Calculated properties

At the r²SCAN+rVV10 level, the (101) surface of tetragonal Sc2SiTe [I4_1/amd, tetragonal] shows a work function of 4.15 eV. At the r2SCAN level, the (111) surface of WNi6Zn [P4/mmm] (no spin) shows a work function of 4.79 eV.